DFT results

At the LDA level, a 2D sheet of HfSTe (No. 156) (3 monolayers) shows a WF of 5.05 eV.
According to LDA, Ni2GeSi(100) surface (No. 4) (9.2-Å-thick slab) has a density of states within about 0.2 eV of the Fermi energy of 0.384 states/eV per atom.
According to RPBE, W (Im-3m) has a density of states within about 0.4 eV of the Fermi energy of 0.455 states/eV per atom.
At the revPBE level, a selenium-on-nitrogen substitution (next to 4 In and 2 Y) in YIn3N4 (No. 221) (1-in-16 replacement) (remark: doubtful: the average over energy may be far from the value at the Fermi level itself, and can even change the other way) shows a density of states within about 0.4 eV of the Fermi energy of 0.051 states/eV per atom.
At the PBE level, iron(II,III) oxide (Fe3O4) (No. 141) (remark: not the ground state; doubtful) shows a density of states within about 0.4 eV of the Fermi energy of 0.967 states/eV per atom and a spin polarization near EF of -31.20 %.
According to HSE06+D3(BJ), As4SeS5 (No. 8) has a calculated energy band gap of 1.29 eV.
According to PBE, the (11-20) surface of wurtzite SiGe (P63mc) (9.9 Å film, hydrogen-capped) has a surface energy γ relative to the bulk crystal and gas-phase H2 of 0.241 J m⁻².
At the HSE06@PBE level, CuPt-ordered GaAlAs2(11-20) surface (10.1-Å-thick slab) shows a calculated energy band gap of 1.35 eV.